{"compound": "RuO2", "space_group": "P42/mnm, #136", "system": "+3% biaxial strain in the (110) plane, other dimensions held", "method": "MACE-MPA-0 (machine-learned potential)", "energy relative to the unstrained cell [meV/atom]": 34.57, "mean in-plane stress, positive in tension [GPa]": 16.36}
{"compound": "NbTa2Mo", "space_group": "Fm-3m, #225", "method": "r²SCAN", "volume [Å³/atom]": 17}